GGA-PBEsol gives (In + Mo)-doped rutile TiO2 (16-f.u. cell, Ti sites substituted with 2 In and 1 Mo) (space group P1, fully optimized lattice, most stable atomic arrangement found) (remark: not checked against measurements; the rutile cell can't hold a distortion that may lower it) a lowest zone-center optical phonon (48-atom cell, no LO-TO splitting) of 64 cm-1 and a highest zone-center optical phonon (48-atom cell, no LO-TO splitting) of 839 cm-1.
GGA-PBEsol gives perovskite CaTiO3 with 2 Ca replaced by Na and 2 Ti by Ta in a supercell of 8 formula units (one SQS supercell relaxed to zero stress, P1 symmetry) (remark: not checked against measurements) a lowest zone-center optical phonon (40-atom cell, no LO-TO splitting) of 53 cm-1 and a highest zone-center optical phonon (40-atom cell, no LO-TO splitting) of 870 cm-1.
GGA-PBEsol gives rutile TiO2 with 1 Dy for Ti and 1 Ta for Ti in 16 formula units (lowest arrangement found, stress-free, space group Cm) (remark: not checked against measurements; the rutile cell can't hold a distortion that may lower it) a lowest zone-center optical phonon (48-atom cell, no LO-TO splitting) of 38 cm-1 and a highest zone-center optical phonon (48-atom cell, no LO-TO splitting) of 820 cm-1.
GGA-PBEsol predicts that rock-salt MgO with 2 Ti for Mg and 4 Li for Mg in 16 formula units (lowest arrangement found, stress-free, space group C2/m) (remark: not checked against measurements) has a lowest zone-center optical phonon (32-atom cell, no LO-TO splitting) of 181 cm-1 and a highest zone-center optical phonon (32-atom cell, no LO-TO splitting) of 692 cm-1.
GGA-PBEsol predicts that MgO in the rock-salt structure with Be occupying 6 of the 16 Mg sites in the cell (space group P1, fully optimized lattice, most stable atomic arrangement found) (remark: not checked against measurements; the rock-salt cell is probably only metastable; the rock-salt cell is far from its ideal form) has a lowest zone-center optical phonon (32-atom cell, no LO-TO splitting) of 99 cm-1.
GGA-PBEsol gives rutile TiO2 with 1 Y for Ti and 1 P for Ti in 16 formula units (lowest arrangement found, stress-free, space group P1) (remark: not checked against measurements; the rutile cell can't hold a distortion that may lower it) a lowest zone-center optical phonon (48-atom cell, no LO-TO splitting) of 50 cm-1 and a highest zone-center optical phonon (48-atom cell, no LO-TO splitting) of 1045 cm-1.
GGA-PBEsol predicts that a superlattice of alternating (111) layers of perovskite CaTiO3 and CaHfO3 (alternating 1 and 1 cation layers, stress-free, space group P21/c) (remark: not checked against measurements) has a lowest zone-center optical phonon (40-atom cell, no LO-TO splitting) of 82 cm-1 and a highest zone-center optical phonon (40-atom cell, no LO-TO splitting) of 793 cm-1.
GGA-PBEsol gives perovskite SrZrO3 with 1 Zr replaced by Nb and 1 O by N in a supercell of 8 formula units (space group P1, fully optimized lattice, most stable atomic arrangement found) (remark: not checked against measurements) a lowest zone-center optical phonon (40-atom cell, no LO-TO splitting) of 69 cm-1 and a highest zone-center optical phonon (40-atom cell, no LO-TO splitting) of 875 cm-1.
GGA-PBEsol predicts that RP Ca4Zr3O10 ((001) layer biaxially strained by -2%, P21/c space group) (remark: not checked against measurements; the Ruddlesden-Popper cell can't hold tilts that may lower it) has a lowest zone-center optical phonon (34-atom cell, no LO-TO splitting) of 66 cm-1 and a highest zone-center optical phonon (34-atom cell, no LO-TO splitting) of 783 cm-1.